Calculated properties

## Ga6InP4Sb3 (Cm)
DFT (PBEsol) results
volume: 24 Å³/atom

## A15 Mo3Ge (Pm-3n)
DFT (LDA) results
volume: 15 Å³/atom

## NaKAsH (P3m1)
DFT (PBEsol) results
energy of formation: -0.3 eV/atom

## AlInCaTe4 (P4/nbm)
DFT (r2SCAN) results
density: 4.851 g/cm³
mean distance to the nearest neighbour: 2.776 Å
lattice constant a: 8.199 Å
lattice constant c: 7.050 Å
mean distance from Ca to its 8 nearest neighbours: 3.419 Å

## Ir2Pt (P-3m1)
DFT (r2SCAN) results
density of states within about 0.2 eV of the Fermi level: 1.099 states/eV per atom
mean Fermi velocity: 4.974 10⁵ m/s
Drude plasma energy (mean over directions): 8.474 eV
Drude plasma energy (in the basal plane): 8.741 eV
Drude plasma energy (along c): 7.914 eV
resistivity times mean free path, ρλ (mean over directions): 4.586 10⁻¹⁶ Ω m²

## MnAlSn (Pnma)
DFT (PBEsol) results
remark: without LO-TO splitting
top optical phonon: 375 cm-1

## Zn2CdSe3 (Cmc21)
DFT (PBEsol) results
volume: 24 Å³/atom

## stibnite antimony trisulfide, ε_[001] = -1%, uniaxial
HSE06+D3 results
remark: without LO-TO splitting
top optical phonon: 360 cm-1

## SnPdAu2 (I-4m2)
DFT (r2SCAN) results
resistivity times mean free path, ρλ (in the basal plane): 9.643 10⁻¹⁶ Ω m²
resistivity times mean free path, ρλ (along c): 11.98 10⁻¹⁶ Ω m²

## W2SiP (P4mm)
RPA@r2SCAN results
energy of formation: -0.2 eV/atom

## AcSr2NaTe2Se2 (P2/m), ε_[010] = +1%, uniaxial
DFT (PBEsol) results
remark: without LO-TO splitting
top optical phonon: 174 cm-1

## Heusler Co2FeGe (Fm-3m)
r2SCAN+rVV10 results
density of states within about 0.2 eV of the Fermi level: 0.153 states/eV per atom
mean Fermi velocity: 9.900 10⁵ m/s
spin polarisation near the Fermi level: 95.23 %
largest spin moment on one atom: 3.138 μB

## Al5N2As3 (I-4m2)
hybrid DFT (HSE06) results
calculated smallest direct gap: 2.135 eV
hole mass (harmonic mean over directions): 0.406 m_e

## Na2Rh (Fm-3m), at 2 GPa
DFT (PBEsol) results
calculated band gap: 0.0 eV

## ZrScMg (I4mm)
hybrid DFT (HSE06) results
density of states within about 0.2 eV of the Fermi level: 0.468 states/eV per atom
mean Fermi velocity: 4.070 10⁵ m/s

## SrMo2Si2C (P4/mmm), +3.6% shear strain between [100] and [001]
DFT (PBEsol) results
lowest optical phonon at the zone centre (negative if imaginary): 135.0 cm⁻¹

## Au2RbPSe4 (I222)
DFT (r2SCAN) results
volume: 30 Å³/atom

## Nb4VCN4 (P-6m2)
hybrid DFT (HSE06) results
energy of formation: -1.0 eV/atom

## CsYIn2Br6 (R3)
DFT (PBEsol) results
elastic Debye temperature: 70.15 K

## Al2Mg2S3Te2 (P-3m1)
M06 results
calculated smallest direct gap: 4.356 eV

## Sn2Ge5Si (P3m1), ε_[0001] = +1.5%, uniaxial
DFT (r2SCAN) results
lattice constant a: 4.144 Å
lattice constant c: 13.83 Å
density: 5.075 g/cm³
mean distance to the nearest neighbour: 2.503 Å
shortest distance from Sn to its first shell of neighbours: 2.571 Å
longest distance from Sn to its first shell of neighbours: 2.696 Å

## LiCdInSe3 (Cm), +1.2% biaxial strain in the (001) plane
MACE-MPA-0 (machine-learned potential) results
volume: 28 Å³/atom

## Ca2YAuO6 (Fm-3m)
MACE-MPA-0 (machine-learned potential) results
lowest optical phonon at the zone centre (negative if imaginary): -218.7 cm⁻¹

## Rh6Sm2BC (Fm-3m)
DFT (PBEsol) results
volume: 14 Å³/atom